Simulation summary

We ran DFT-PBEsol on ZnCa$_{2}$F$_{6}$ [No. 164] and found that its CBM effective mass is 0.53 m_0.